Calculated properties

Crystal; System; Functional; Remark; Result
hydrogen-terminated Si0.5Ge0.5(100) (2×1 reconstruction, one hydrogen atom at each end of every dimer); "band of the Hf-Si stretch of Si bonded to three Ge and Hf (mixed with the motion of the slab's own bonds; one mode per cell) at the reacting site after the step Si-H* + HfCl4 → Si-HfCl3* + HCl, cell area 1.2 nm²"; GGA-PBEsol; "not checked against measurements; one random arrangement of the alloy; the product may have lower forms; less sure, as it couples to atoms that were held; rough, from few k-points"; sum of the two in-plane components of the infrared intensity per cell 24 km/mol
otherwise H-passivated Si(001)-(2×1) surface; band of the antisymmetric deformation of GeH3 bonded to Ge (2 modes per cell) at the reacting site after the step Ge2H6(g) → Ge2H5* + H* (at the two atoms of one dimer (bare Si and bare Ge)), cell area 2.4 nm²; r2SCAN+rVV10; "not checked against measurements; the product may have lower forms"; infrared intensity per cell for polarization perpendicular to the surface 16 km/mol
hydroxylated α-cristobalite SiO2(101) (single silanols, 4.9 OH/nm²); band of the O-H stretch of weakly hydrogen-bonded OH bonded to Si (2 modes per cell) at the reacting site after the step O-MoCl4* + SiH4 → O-MoHCl3* + SiH3Cl (earlier: MoCl5 binds at O-H and loses Cl as HCl), cell area 1.6 nm²; GGA-PBEsol; "not checked against measurements; the product may have lower forms"; infrared intensity per cell for polarization perpendicular to the surface 240 km/mol
β-Si3N4(0001) with surface densities of 6.0 nm⁻² for NH2 and 6.0 nm⁻² for NH; "band of the antisymmetric Ru-C stretch of CH bonded to two C and Ru (mixed with the skeletal bend at CH bonded to two C and Ru; one mode per cell) at the reacting site after the step Ru(chd)(CO)3 → Ru(chd)(CO)2* + CO (chd = 1,3-cyclohexadiene), cell area 1.5 nm²"; GGA-PBEsol; "not checked against measurements; the product may have lower forms"; infrared intensity per cell for polarization perpendicular to the surface 0.0 km/mol
Ru(0001)-(2×2)-O (hcp hollow, 1/4 ML); "band of the bend of CH bonded to two C and Pt (mixed with the C-C stretch of CH bonded to two C and Pt; rock of CH3 bonded to C; the 4th highest in wavenumber of 7 such; one mode per cell) at the reacting site after the step Pt(MeCp)Me3 → Pt(MeCp)Me2* + Me*, cell area 1.0 nm²"; GGA-PBEsol; "not checked against measurements; the product may have lower forms"; infrared intensity per cell for polarization perpendicular to the surface 0.3 km/mol
hydroxylated α-Al2O3(1-102) (4.1 terminal OH/nm², 4.1 bridging OH/nm²); band of the O-H stretch of hydrogen-bonded OH bonded to three Al (3 modes per cell) at the reacting site before the step O-H* + SiMe3(NMe2) → O-SiMe3* + HNMe2, cell area 1.2 nm²; rev-vdW-DF2; not checked against measurements; infrared intensity per cell for polarization perpendicular to the surface 450 km/mol
uncovered (111) face of iridium; band of the symmetric C-H stretch of CH3 bonded to N (5 modes per cell) at the reacting site after the step Hf(NMe2)4 → Hf(NMe2)3* + NMe2*, cell area 1.0 nm²; r2SCAN+rVV10; "not checked against measurements; the product may have lower forms"; infrared intensity per cell for polarization perpendicular to the surface 86 km/mol
hydroxylated (-111)-oriented monoclinic ZrO2 surface with 4.5 × 10¹⁴ bridging OH/cm²; "band of the Zr-O stretch of O bonded to Hf and Zr (mixed with the symmetric Hf-O stretch of O bonded to Hf and Zr; the higher in wavenumber of 2 such; one mode per cell) at the reacting site after the step O-H* + O-HfCl3* → (O)2HfCl2* + HCl (earlier: HfCl4 binds at O-H and loses Cl as HCl), cell area 1.3 nm²"; r2SCAN+rVV10; "not checked against measurements; the product may have lower forms"; infrared intensity per cell for polarization perpendicular to the surface 170 km/mol
a-InGaZnO4 with 6.9 surface OH sites per nm²; "band of the bend of OH bonded to Al and In (the higher in wavenumber of 2 such; one mode per cell) at the reacting site after the step O-H* + AlMe3 → O-AlMe2* + CH4, cell area 1.2 nm²"; GGA-PBEsol; "not checked against measurements; one small patch, and a learned potential made the glass; the product may have lower forms; rough, from few k-points"; sum of the two in-plane components of the infrared intensity per cell 52 km/mol
uncovered (110) face of molybdenum; "band of the C-C stretch of CH bonded to two C and Mo (mixed with the bend of CH bonded to two C and two Mo; C-C stretch of CH bonded to two C and two Mo; the 2nd highest in wavenumber of 3 such; one mode per cell) at the reacting site after the step C5H5* → C5H4* + H* (earlier: Cp is adsorbed alone), cell area 1.1 nm²"; r2SCAN+rVV10; "not checked against measurements; the product may have lower forms"; infrared intensity per cell for polarization perpendicular to the surface 0.0 km/mol
bare Rh(111); band of the umbrella of CH3 bonded to Al and Rh (one mode per cell) at the reacting site after the step AlMe3 → AlMe2* + Me*, 1.0 nm² cell; r2SCAN+rVV10; "not checked against measurements; the product may have lower forms"; infrared intensity per cell for polarization perpendicular to the surface 0.3 km/mol
saturated AlN(10-10) with one Al–OH bond per topmost Al and one N–H bond per topmost N; "band of the antisymmetric Hf-N stretch of N bonded to two C and Hf (mixed with the rock of CH3 bonded to N; skeletal bend at N bonded to two C and Hf; 2 modes per cell) at the reacting site after the step O-H* + Hf(NMe2)4 → O-Hf(NMe2)3* + HNMe2, cell area 0.9 nm²"; r2SCAN+rVV10; "not checked against measurements; noisy force constants; the product may have lower forms"; infrared intensity per cell for polarization perpendicular to the surface 3.3 km/mol